Computed values

With r²SCAN+rVV10, we obtain for K2ErBiSe4 in P2/m a K 3p orbital occupancy per atom of 6.0, an occupied K 3p band center relative to the valence band maximum of -13.29 eV, an Er 5d orbital occupancy per atom of 1.8, a Bi 6s orbital occupancy per atom of 2.0, an occupied Bi 6s band center relative to the valence band maximum of -9.73 eV and a Bi 6p orbital occupancy per atom of 2.2.
Calculations on LaPN$_2$ in C2/c with r²SCAN yield a N 2p orbital occupancy per atom of 4.0 and an occupied N 2p band center relative to the valence band maximum of -2.88 eV.
With r²SCAN, we obtain for AgZn3(CO3)4 in C2 an O 2p orbital occupancy per atom of 4.9 and an occupied O 2p band center relative to the valence band maximum of -3.82 eV.
With r²SCAN, we obtain for In$_{15}$Bi in P$\bar{6}$m2 a Bi 6p orbital occupancy per atom of 3.0 and an occupied Bi 6p band centre relative to E$_F$ of -2.85 eV.
Calculations on SrNiAuSn$_2$ in P4/nmm with r²SCAN yield a Ni 3d orbital occupancy per atom of 9.0, an occupied Ni 3d band centre relative to E$_F$ of -1.81 eV, an Au 5d orbital occupancy per atom of 9.7, an occupied Au 5d band centre relative to E$_F$ of -4.76 eV, a Sn 5s orbital occupancy per atom of 1.6 and an occupied Sn 5s band centre relative to E$_F$ of -7.52 eV.
Calculations on Sn(NH$_3$)$_2$F$_4$ in P2$_1$/c with r²SCAN+rVV10 yield a H 1s orbital occupancy per atom of 0.4, an occupied H 1s band center relative to the valence band maximum of -4.84 eV, a F 2p orbital occupancy per atom of 5.7 and an occupied F 2p band center relative to the valence band maximum of -1.19 eV.
With r²SCAN+rVV10, we obtain for Na$_2$YPaTe$_4$ in P2/m a Te 5p orbital occupancy per atom of 4.7 and an occupied Te 5p band centre relative to E$_F$ of -3.35 eV.
With r²SCAN, we obtain for filled skutterudite LaOs$_4$P$_{12}$ a La 5d orbital occupancy per atom of 2.1, an occupied La 5d band centre relative to E$_F$ of -4.09 eV, a La 4f orbital occupancy per atom of 0.3, an occupied La 4f band centre relative to E$_F$ of -1.71 eV, an Os 5d orbital occupancy per atom of 7.2 and an occupied Os 5d band centre relative to E$_F$ of -2.36 eV.